Computed values

| Formula | Space group | Method | Remark | Result |
|---|---|---|---|---|
| Mo6C5 | C2/m | PET-OMAD-S (machine-learned potential) | - | G_H 150.7 GPa; Young's modulus (Voigt–Reuss–Hill average) 389.6 GPa; Poisson's ratio (Voigt–Reuss–Hill average) 0.293; v_L (polycrystal) 7.560 km s⁻¹; polycrystalline shear wave velocity 4.092 km s⁻¹; elastic Debye temperature θ_D 617.7 K |
| CoNi3HfZrSi4 | P2, no. 3 | MACE-MPA-0 (machine-learned potential) | - | G_H 84.28 GPa; Young's modulus (Voigt–Reuss–Hill average) 216.2 GPa; max. Γ phonon freq. (computed cell) 464.6 cm⁻¹; energy of mixing ΔE_mix (reference states: Co4HfZrSi4 and Ni4HfZrSi4, both in space group Cmmm) 5.684 meV per atom; Poisson's ratio (Voigt–Reuss–Hill average) 0.283; v_L (polycrystal) 6.088 km s⁻¹ |
| SiGe5N8 | R-3m, no. 166 | PET-OMat-S+D3(BJ) (machine-learned potential) | - | G_H 185.5 GPa; Young's modulus (Voigt–Reuss–Hill average) 437.3 GPa; max. Γ phonon freq. (computed cell) 836.1 cm⁻¹; energy of mixing ΔE_mix (reference states: Si3N4 and Ge3N4, both in space group Fd-3m) 1.565 meV per atom; Poisson's ratio (Voigt–Reuss–Hill average) 0.179; Vickers hardness (empirical model) 28.00 GPa |
| cadmium metastannate | R32, no. 155 | MACE-MPA-0 (machine-learned potential) | - | G_H 47.27 GPa; Young's modulus (Voigt–Reuss–Hill average) 127.3 GPa; single-crystal elastic constant C11 225.1 GPa; single-crystal elastic constant C12 132.7 GPa; single-crystal elastic constant C13 90.09 GPa; single-crystal elastic constant C33 186.3 GPa |
| SnGeSi6O16 | C2, no. 5 | rigid-ion Morse (force field) | - | G_H 26.57 GPa; Young's modulus (Voigt–Reuss–Hill average) 38.83 GPa; max. Γ phonon freq. (computed cell) 1068 cm⁻¹; energy of mixing ΔE_mix (reference states: GeSi3O8 and SnSi3O8, both in space group C2) 2.066 meV per atom |
| AuCu2AsSe4 | P-42m, no. 111 | PET-OMat-S (machine-learned potential) | - | G_H 10.64 GPa; Young's modulus (Voigt–Reuss–Hill average) 30.15 GPa; single-crystal elastic constant C11 74.03 GPa; single-crystal elastic constant C12 54.36 GPa; single-crystal elastic constant C13 52.45 GPa; single-crystal elastic constant C33 73.83 GPa |
| AgLiSe | F-43m | PBE | - | G_H 16.67 GPa; Young's modulus (Voigt–Reuss–Hill average) 44.64 GPa; single-crystal elastic constant C11 64.25 GPa; single-crystal elastic constant C12 37.10 GPa; single-crystal elastic constant C44 19.13 GPa |
| BeVMn | Ama2, no. 40 | MACE-MPA-0 (machine-learned potential) | - | G_H 75.63 GPa; Young's modulus (Voigt–Reuss–Hill average) 199.6 GPa; Poisson's ratio (Voigt–Reuss–Hill average) 0.319; v_L (polycrystal) 6.937 km s⁻¹; polycrystalline shear wave velocity 3.575 km s⁻¹; elastic Debye temperature θ_D 540.0 K |
| NiIr2Si6 | Immm, no. 71 | MACE-MPA-0 (machine-learned potential) | - | G_H 35.41 GPa; Young's modulus (Voigt–Reuss–Hill average) 99.51 GPa; max. Γ phonon freq. (computed cell) 354.2 cm⁻¹ |
| IrCo2Pt | I-4m2 | SevenNet-l3i5 (machine-learned potential) | - | G_H 80.93 GPa; Young's modulus (Voigt–Reuss–Hill average) 220.7 GPa; single-crystal elastic constant C11 306.6 GPa; single-crystal elastic constant C12 273.2 GPa; single-crystal elastic constant C13 222.1 GPa; single-crystal elastic constant C33 382.4 GPa |
| MgZn7S8 | P3m1 | MACE-MPA-0 (machine-learned potential) | - | G_H 28.87 GPa; Young's modulus (Voigt–Reuss–Hill average) 75.68 GPa; max. Γ phonon freq. (computed cell) 331.6 cm⁻¹; energy of mixing ΔE_mix (reference states: ZnS and MgS, both in space group P63mc) 4.338 meV per atom; Poisson's ratio (Voigt–Reuss–Hill average) 0.311; v_L (polycrystal) 5.320 km s⁻¹ |
| InCu3O2 | R-3m, no. 166 | SevenNet-0 (machine-learned potential) | doubtful: it relaxed to a cell whose proportions differ from the given one's by over 8% | G_H 14.75 GPa; Young's modulus (Voigt–Reuss–Hill average) 41.60 GPa; single-crystal elastic constant C11 101.1 GPa; single-crystal elastic constant C12 58.14 GPa; single-crystal elastic constant C13 62.21 GPa; single-crystal elastic constant C33 133.0 GPa |
| In5GaAsN5 | Cm | MACE-MPA-0 (machine-learned potential) | - | G_H 39.31 GPa; Young's modulus (Voigt–Reuss–Hill average) 104.3 GPa; max. Γ phonon freq. (computed cell) 522.2 cm⁻¹; energy of mixing ΔE_mix (reference states: In5GaAs6 and In5GaN6, both in space group Cm) 95.86 meV per atom; Poisson's ratio (Voigt–Reuss–Hill average) 0.327; Vickers hardness (empirical model) 5.935 GPa |
| Hf2ZrS6 | C2/m, no. 12 | PET-OMAD-S+D3(BJ) (machine-learned potential) | - | G_H 32.91 GPa; Young's modulus (Voigt–Reuss–Hill average) 80.85 GPa |
| Cd2ZnCl6 | C2/m | PET-OMat-S+D3(BJ) (machine-learned potential) | - | G_H 10.07 GPa; Young's modulus (Voigt–Reuss–Hill average) 26.13 GPa; Poisson's ratio (Voigt–Reuss–Hill average) 0.297 |
| Ag10P2S8ICl3 | Cm, no. 8 | PET-MAD-S 1.6 (machine-learned potential) | - | G_H 9.82 GPa; Young's modulus (Voigt–Reuss–Hill average) 27.54 GPa; max. Γ phonon freq. (computed cell) 507.7 cm⁻¹; energy of mixing ΔE_mix (reference states: Ag5PS4I2 and Ag5PS4Cl2, both in space group Amm2) -1.451 meV per atom; Poisson's ratio (Voigt–Reuss–Hill average) 0.402; v_L (polycrystal) 3.429 km s⁻¹ |
| Co2NiCu2Al5 | P4mm, no. 99 | PET-OMat-S (machine-learned potential) | - | G_H 67.55 GPa; Young's modulus (Voigt–Reuss–Hill average) 175.1 GPa; single-crystal elastic constant C11 192.2 GPa; single-crystal elastic constant C12 118.8 GPa; single-crystal elastic constant C13 122.7 GPa; single-crystal elastic constant C33 173.3 GPa |
| WRe2O9 | P4/mmm | PET-OMat-S (machine-learned potential) | - | G_H 127.4 GPa; Young's modulus (Voigt–Reuss–Hill average) 322.9 GPa; single-crystal elastic constant C11 603.7 GPa; single-crystal elastic constant C12 38.93 GPa; single-crystal elastic constant C13 46.91 GPa; single-crystal elastic constant C33 607.3 GPa |
| Mg2CdSe2S | Cmc21 | MACE-MPA-0 (machine-learned potential) | - | G_H 16.22 GPa; Young's modulus (Voigt–Reuss–Hill average) 43.61 GPa; max. Γ phonon freq. (computed cell) 313.6 cm⁻¹; energy of mixing ΔE_mix (reference states: Cd3Se2S and Mg3Se2S, both in space group Cmc21) 8.656 meV per atom; Poisson's ratio (Voigt–Reuss–Hill average) 0.344; v_L (polycrystal) 4.340 km s⁻¹ |
| cubic CsCdCl3 | Pm-3m | LDA | - | G_H 18.80 GPa; Young's modulus (Voigt–Reuss–Hill average) 49.31 GPa; single-crystal elastic constant C11 78.75 GPa; single-crystal elastic constant C12 25.94 GPa; single-crystal elastic constant C44 14.94 GPa; Poisson's ratio (Voigt–Reuss–Hill average) 0.311 |
| Ga4SnO8 | C2/m | SevenNet-l3i5 (machine-learned potential) | - | G_H 61.32 GPa; Young's modulus (Voigt–Reuss–Hill average) 160.8 GPa; Poisson's ratio (Voigt–Reuss–Hill average) 0.311 |
| GeSi3 | C2/m, no. 12 | PET-MAD-S 1.6 (machine-learned potential) | - | G_H 52.22 GPa; Young's modulus (Voigt–Reuss–Hill average) 129.5 GPa; Poisson's ratio (Voigt–Reuss–Hill average) 0.239; Vickers hardness (empirical model) 7.886 GPa; v_L (polycrystal) 6.971 km s⁻¹; polycrystalline shear wave velocity 4.080 km s⁻¹ |
| TiSiN2O | Cc, no. 9 | MACE-MPA-0+D3(BJ) (machine-learned potential) | doubtful: it relaxed to a cell whose proportions differ from the given one's by over 8% | G_H 51.20 GPa; Young's modulus (Voigt–Reuss–Hill average) 132.3 GPa; max. Γ phonon freq. (computed cell) 929.0 cm⁻¹; Poisson's ratio (Voigt–Reuss–Hill average) 0.292; v_L (polycrystal) 7.646 km s⁻¹; polycrystalline shear wave velocity 4.147 km s⁻¹ |
| Ag4AuCuSn6 | R-3, no. 148 | PET-OMAD-S (machine-learned potential) | - | G_H 17.16 GPa; Young's modulus (Voigt–Reuss–Hill average) 47.75 GPa; single-crystal elastic constant C11 87.89 GPa; single-crystal elastic constant C12 72.58 GPa; single-crystal elastic constant C13 53.87 GPa; single-crystal elastic constant C33 125.2 GPa |
| Ta3WC4 | Pm-3m, no. 221 | PET-OMAD-S (machine-learned potential) | - | G_H 150.3 GPa; Young's modulus (Voigt–Reuss–Hill average) 390.0 GPa; max. Γ phonon freq. (computed cell) 634.6 cm⁻¹ |
| KH | Fm-3m | PBE | - | G_H 10.94 GPa; Young's modulus (Voigt–Reuss–Hill average) 26.20 GPa; single-crystal elastic constant C11 30.22 GPa; single-crystal elastic constant C12 6.56 GPa; single-crystal elastic constant C44 10.38 GPa; Poisson's ratio (Voigt–Reuss–Hill average) 0.198 |
| In4As3Sb | P-43m, no. 215 | PET-MAD-S 1.6 (machine-learned potential) | - | G_H 22.37 GPa; Young's modulus (Voigt–Reuss–Hill average) 58.63 GPa; single-crystal elastic constant C11 70.22 GPa; single-crystal elastic constant C12 42.23 GPa; single-crystal elastic constant C44 30.63 GPa; Poisson's ratio (Voigt–Reuss–Hill average) 0.310 |
| In6As2PSb3 | P31m, no. 157 | PBE | doubtful: the k-mesh, or the interpolation on it, may be too coarse | G_H 20.02 GPa; Young's modulus (Voigt–Reuss–Hill average) 51.88 GPa; Poisson's ratio (Voigt–Reuss–Hill average) 0.296; Vickers hardness (empirical model) 3.023 GPa; v_L (polycrystal) 3.618 km s⁻¹; polycrystalline shear wave velocity 1.949 km s⁻¹ |
| In3Ga3Se4Te2 | Cm, no. 8 | PET-OMat-S+D3(BJ) (machine-learned potential) | - | G_H 15.10 GPa; Young's modulus (Voigt–Reuss–Hill average) 38.09 GPa; Poisson's ratio (Voigt–Reuss–Hill average) 0.261 |
| InGaO3 | R3c, no. 161 | PBEsol | - | G_H 75.03 GPa; Young's modulus (Voigt–Reuss–Hill average) 196.9 GPa; single-crystal elastic constant C11 323.9 GPa; single-crystal elastic constant C12 158.0 GPa; single-crystal elastic constant C13 104.1 GPa; single-crystal elastic constant C33 234.5 GPa |
| TiSnS4 | Imma, no. 74 | PET-MAD-S 1.6 (machine-learned potential) | - | G_H 29.36 GPa; Young's modulus (Voigt–Reuss–Hill average) 72.76 GPa; Poisson's ratio (Voigt–Reuss–Hill average) 0.239; v_L (polycrystal) 4.788 km s⁻¹; polycrystalline shear wave velocity 2.804 km s⁻¹; elastic Debye temperature θ_D 331.1 K |
| KYF4 | R-3m | LDA | - | G_H 33.55 GPa; Young's modulus (Voigt–Reuss–Hill average) 86.01 GPa; single-crystal elastic constant C11 127.2 GPa; single-crystal elastic constant C12 58.91 GPa; single-crystal elastic constant C13 37.67 GPa |